DFT results

r2SCAN meta-GGA run on Ge (germanium), pair made of substitutional silicon and substitutional antimony (Si(Ge)–Sb(Ge)), at the measured lattice, charge +1, atom: Sb with 1 Si at 2.58 Å and 3 Ge at 2.63 Å, part of the defect finished: ground-state Bader charge of Sb = -0.09 e
r2SCAN meta-GGA run on TiSi2 (titanium disilicide) (#63), antimony diffusing interstitially, b > c > a finished: Bader charge on Sb at the saddle point = -0.53 e, Sb magnetic moment at the saddle point = 0 Bohr magnetons, transition-state relaxation volume = 35.9 Å³, minimum Sb-Si distance at the transition state = 2.53 Å, minimum Sb-Ti distance at the transition state = 2.59 Å
r2SCAN meta-GGA run on extra Sb atom in OSG (SiCOH) with a CH3:Si ratio of 1:3, defect charge +1, energetically preferred site of each cell, arithmetic mean over cells (remark: the glass is a bond-switching model) finished: Bader charge on the Sb atom = 1.08 e, net spin moment = 0.0 Bohr magnetons
r2SCAN meta-GGA run on Al3Ni2 (#164), antimony incorporated on the aluminum sublattice (Sb(Al)), energetically preferred site among the inequivalent ones finished: Bader charge on Sb = -0.36 e, Sb magnetic moment = 0 Bohr magnetons, V_rel = 6.4 Å³, shortest Sb-Ni interatomic distance = 2.45 Å, shortest Sb-Al interatomic distance = 2.82 Å
r2SCAN meta-GGA run on Sb atom dissolved interstitially in amorphous MoN, largest-void insertion with ionic relaxation, mean of the per-site values (remark: a learned potential made the glass) finished: QB(Sb) at the TS of the lowest-Ea hop = 0.09 e, V_Bader(Sb) at the lowest-barrier saddle point = 22.9 Å³, μ(Sb) at the saddle point, lowest-barrier hop = 0 Bohr magnetons, closest-atom distance from Sb at the transition state of the lowest-barrier diffusion hop = 2.28 Å
r2SCAN meta-GGA run on ZrN (Fm-3m), Sb migration by the interstitial mechanism finished: Bader charge on Sb in the most stable configuration = -1.40 e, m_Sb, lowest-energy state = 0 Bohr magnetons, relaxation volume in the lowest-energy state = 37.5 Å³, shortest Sb-Zr distance in the lowest-energy state = 2.57 Å, shortest Sb-N distance in the lowest-energy state = 3.24 Å
r2SCAN meta-GGA run on AlIr (#221), vacancy-mediated antimony diffusion, substitutional on the Ir site, paired with V_Ir finished: Bader charge on Sb at the saddle point = -0.27 e, Sb magnetic moment at the saddle point = 0 Bohr magnetons, transition-state relaxation volume = 16.2 Å³, minimum Sb-Ir distance at the transition state = 2.66 Å, minimum Sb-Al distance at the transition state = 2.68 Å
r2SCAN on r2SCAN+rVV10 geometries run on β-Si3N4(0001) with 6.0 NH2 and 6.0 NH per nm², Sb atom (in C4H10O2Sb; bonded to 2 O, and to N of the surface) of the adsorbed product of the step N-H* + Sb(OEt)3 → N-Sb(OEt)2* + EtOH, coverage 0.67 per nm² (remark: the product may have lower forms) finished: Bader charge on Sb in the ground state = 1.76 e
r2SCAN meta-GGA run on WC (P-6m2), Sb migration by the vacancy mechanism, on C's site, paired with a vacancy of C finished: Bader charge on Sb in the most stable configuration = -0.26 e, m_Sb, lowest-energy state = 0 Bohr magnetons, relaxation volume in the lowest-energy state = 19.1 Å³, shortest Sb-W distance in the lowest-energy state = 2.42 Å, shortest Sb-C distance in the lowest-energy state = 2.96 Å
r2SCAN meta-GGA run on TaTiN2 (#141), vacancy-mediated antimony diffusion, atomically ordered alloy, impurity substituting for nitrogen and paired with a vacant nitrogen site finished: Bader charge on Sb in the most stable configuration = -0.93 e, m_Sb, lowest-energy state = 0 Bohr magnetons, relaxation volume in the lowest-energy state = 19.3 Å³, shortest Sb-Ti distance in the lowest-energy state = 2.44 Å, shortest Sb-Ta distance in the lowest-energy state = 2.53 Å, shortest Sb-N distance in the lowest-energy state = 2.94 Å
r2SCAN meta-GGA run on W2C (ditungsten carbide) (#162), antimony diffusing interstitially finished: Bader charge on Sb at the saddle point = -0.11 e, Sb magnetic moment at the saddle point = 0 Bohr magnetons, transition-state relaxation volume = 25.1 Å³, minimum Sb-W distance at the transition state = 2.49 Å, minimum Sb-C distance at the transition state = 2.58 Å
r2SCAN meta-GGA run on Ti2CN (#141), one excess Sb atom, ordered alloy, N-site substitution by the kick-out mechanism finished: Bader charge on Sb = -0.35 e, Sb magnetic moment = 0 Bohr magnetons, V_rel = 28.5 Å³, shortest Sb-C interatomic distance = 2.10 Å, shortest Sb-Ti interatomic distance = 2.41 Å